Computed values

Crystal; System; Theory; Result
second intermediate in the aqueous cleavage of the Si-N bond of Si(NHSiH3)F2-NHSiH3 (a cluster model of silicon nitride) by OH⁻ with N(CH3)4⁺; "3 further explicit waters, etchant at 1 mol/L, its parts already together, associative path; at this point: adduct"; ωB97M-V/SMD//B3LYP-D4; "Si-N Wiberg bond order (bond to the leaving group) 0.40; intrinsic atomic orbital charge on the central Si 1.88 e; intrinsic atomic orbital charge on the leaving N -0.95 e; Si-O Wiberg bond order (new bond) 0.79"
first TS for cleaving the Si-N bond of Si(NH2)3-NH2 (silicon nitride cluster) with aqueous F⁻; "no further explicit waters, etchant at 1 mol/L, associative path; at this point: Si-F forms"; ωB97M-V/SMD//B3LYP-D4; "Si-N Wiberg bond order (bond to the leaving group) 0.76; intrinsic atomic orbital charge on the central Si 1.73 e; intrinsic atomic orbital charge on the leaving N -1.06 e; Si-F Wiberg bond order (forming bond) 0.17"
TS1 for cleavage of the Si–N bond of SiF3–N(SiH3)2 (silicon nitride cluster model) by aqueous HF; "2 further explicit waters, etchant at 1 mol/L, associative path; at this point: Si-F forms and H transfer"; ωB97M-V/SMD//B3LYP-D4; "Si-N Wiberg bond order (bond to the leaving group) 0.81; intrinsic atomic orbital charge on the central Si 2.03 e; intrinsic atomic orbital charge on the leaving N -1.35 e; Si-F Wiberg bond order (forming bond) 0.15"
the first intermediate in the aqueous cleavage of the Si-N bond of Si(NHSiH3)3-NH2 (a cluster model of silicon nitride) by NH3; "3 further explicit waters, etchant at 1 mol/L, associative path; at this point: adduct"; ωB97M-V/SMD//B3LYP-D4; "Si-N Wiberg bond order (bond to the leaving group) 0.69; intrinsic atomic orbital charge on the central Si 1.68 e; intrinsic atomic orbital charge on the leaving N -0.99 e; Si-O Wiberg bond order (new bond) 0.45"
the first transition state in the aqueous cleavage of the Si-N bond of Si(NH2)2(OH)-NHSiH3 (a cluster model of silicon nitride) by HF2⁻; "6 further explicit waters, etchant at 1 mol/L, associative path; at this point: Si-F forms"; ωB97M-V/SMD//B3LYP-D4; "Si-N Wiberg bond order (bond to the leaving group) 0.81; intrinsic atomic orbital charge on the central Si 1.80 e; intrinsic atomic orbital charge on the leaving N -1.18 e; Si-F Wiberg bond order (forming bond) 0.16"
second activated complex formed as NH3 breaks the Si–N bond of Si(OH)3–NH2 (a cluster mimicking silicon nitride) in aqueous medium; "3 further explicit waters, etchant at 1 mol/L, associative path; at this point: Si-N breaks"; ωB97M-V/SMD//B3LYP-D4; "Si-N Wiberg bond order (bond to the leaving group) 0.15; intrinsic atomic orbital charge on the central Si 1.84 e; intrinsic atomic orbital charge on the leaving N -0.82 e"
the second intermediate in the aqueous cleavage of the Si-N bond of Si(NH2)3-NH2 (a cluster model of silicon nitride) by F⁻; "3 further explicit waters, etchant at 1 mol/L, associative path; at this point: adduct"; ωB97M-V/SMD//B3LYP-D4; "Si-N Wiberg bond order (bond to the leaving group) 0.77; intrinsic atomic orbital charge on the leaving N -1.06 e"
fourth transition state in the aqueous cleavage of the Si-N bond of Si(NH2)2(OH)-NHSiH3 (a cluster model of silicon nitride) by water; "1 further explicit water, in pure water, associative path; at this point: Si-N breaks"; ωB97M-V/SMD//B3LYP-D4; "Si-N Wiberg bond order (bond to the leaving group) 0.20; intrinsic atomic orbital charge on the central Si 1.77 e; intrinsic atomic orbital charge on the leaving N -0.97 e"
fourth transition state in the aqueous cleavage of the Si-N bond of SiF3-NHBH2 (a cluster model of SiBN) by acid hydrolysis with H3O⁺; "3 further explicit waters, etchant at 1 mol/L, associative path; at this point: Si-N breaks and H transfer"; ωB97M-V/SMD//B3LYP-D4; "Si-N Wiberg bond order (bond to the leaving group) 0.06; intrinsic atomic orbital charge on the central Si 2.07 e; intrinsic atomic orbital charge on the leaving N -0.78 e"
second intermediate in the aqueous cleavage of the Si-N bond of SiF2-NH in the ring SiF2NH(SiH2NH)3 (a cluster model of silicon nitride) by water; "3 further explicit waters, in pure water, associative path; at this point: adduct"; ωB97M-V/SMD//B3LYP-D4; "Si-N Wiberg bond order (bond to the leaving group) 0.71; intrinsic atomic orbital charge on the central Si 1.86 e; intrinsic atomic orbital charge on the leaving N -1.19 e; Si-O Wiberg bond order (new bond) 0.71"
the first intermediate in the aqueous cleavage of the Si-N bond of Si(NHSiH3)(NH2)2-NH2 (a cluster model of silicon nitride) by water (helped by NH3); "3 further explicit waters, etchant at 1 mol/L, associative path; at this point: adduct"; ωB97M-V/SMD//B3LYP-D4; "Si-N Wiberg bond order (bond to the leaving group) 0.58; intrinsic atomic orbital charge on the central Si 1.70 e; intrinsic atomic orbital charge on the leaving N -0.98 e; Si-O Wiberg bond order (new bond) 0.47"
TS1 for aqueous acid hydrolysis of the Si-N bond in the silicon nitride cluster Si(NH2)3-NH2 with H3O⁺; "2 further explicit waters, etchant at 1 mol/L, associative path; at this point: Si-O forms"; ωB97M-V/SMD//B3LYP-D4; "Si-N Wiberg bond order (bond to the leaving group) 0.87; intrinsic atomic orbital charge on the central Si 1.75 e; intrinsic atomic orbital charge on the leaving N -1.04 e; Si-O Wiberg bond order (forming bond) 0.18"
the second transition state in the aqueous cleavage of the Si-N bond of Si(NH2)3-NH2 (a cluster model of silicon nitride) by H3PO4; "no further explicit waters, etchant at 1 mol/L, associative path; at this point: Si-N breaks"; ωB97M-V/SMD//B3LYP-D4; "Si-N Wiberg bond order (bond to the leaving group) 0.05; intrinsic atomic orbital charge on the central Si 1.83 e; intrinsic atomic orbital charge on the leaving N -0.88 e"
INT3 of H3PO4-assisted hydrolysis of the Si-N bond in the Si₃N₄ cluster model Si(NH2)3-NHSiH3 in aqueous solution; "3 further explicit waters, etchant at 1 mol/L, associative path; at this point: adduct"; ωB97M-V/SMD//B3LYP-D4; "Si-N Wiberg bond order (bond to the leaving group) 0.54; intrinsic atomic orbital charge on the leaving N -0.97 e"
second TS of NH3-promoted hydrolytic Si–N bond scission in aqueous Si(NHSiH3)2(NH2)-NH2 (a molecular model of silicon nitride); "3 further explicit waters, etchant at 1 mol/L, associative path; at this point: 2 H transfers"; ωB97M-V/SMD//B3LYP-D4; "Si-N Wiberg bond order (bond to the leaving group) 0.54; intrinsic atomic orbital charge on the central Si 1.70 e; intrinsic atomic orbital charge on the leaving N -0.91 e"
first intermediate in the aqueous cleavage of the Si-N bond of Si(OH)2F-NHSiH3 (a cluster model of silicon nitride) by HF2⁻ with NH4⁺; "3 further explicit waters, etchant at 1 mol/L, its parts already together, associative path; at this point: adduct"; ωB97M-V/SMD//B3LYP-D4; "Si-N Wiberg bond order (bond to the leaving group) 0.69; intrinsic atomic orbital charge on the central Si 1.90 e; intrinsic atomic orbital charge on the leaving N -1.18 e"
first intermediate in the aqueous cleavage of the Si-N bond of Si(OSi(OH)3)(OH)2-NHSiH3 (a cluster model of nitride with silica on it) by water (helped by NH3); "3 further explicit waters, etchant at 1 mol/L, associative path; at this point: adduct"; ωB97M-V/SMD//B3LYP-D4; "Si-N Wiberg bond order (bond to the leaving group) 0.74; intrinsic atomic orbital charge on the central Si 1.81 e; intrinsic atomic orbital charge on the leaving N -1.18 e"